1. K2NpI4Cl2 (C2/m): HSE computed minimum direct band gap 2.35 eV